Calculations on orthorhombic GaDy3O6 [Cmc2_1] with HSE06 (remark: 4f levels left out) yield a computed band gap of 5.35 eV.

Calculations on tetragonal Hg4MgTe5 [I-4m2] with HSE06 with spin-orbit coupling yield a computed band gap of 0.20 eV.

Calculations on MgCd7O8 [P3m1] with HSE06 yield a computed band gap of 1.45 eV.

With HSE06, we obtain for Sr3As4 [Fdd2] a computed band gap of 1.17 eV.

Calculations on half-Heusler TiPdSn [F-43m] with r2SCAN yield a computed band gap of 0.55 eV.

With HSE06, we obtain for triclinic RhMnSm2O6 [P-1] (remark: 4f levels left out) a computed band gap of 2.12 eV.

With r2SCAN, we obtain for orthorhombic PtTc5Zr6 [Immm] a computed band gap of 0.00 eV.

With r2SCANh, we obtain for orthorhombic ZnTbTlTe3 [Cmcm] (remark: 4f levels left out) a computed band gap of 2.16 eV.

With r2SCAN, we obtain for rhombohedral Zr3Sc4O12 [R3] a computed band gap of 4.56 eV.

With r2SCAN+rVV10, we obtain for HfH2S [R3m] a computed band gap of 0.65 eV.

Calculations on orthorhombic GaLiSe2 with DD-RSH-CAM with spin-orbit coupling yield a computed band gap of 3.81 eV. In experiments on it, the band gap is 3.34 eV (single crystal, 298 K).

With r2SCAN, we obtain for ZrTi3In2N2 [P3m1] a computed band gap of 0.00 eV.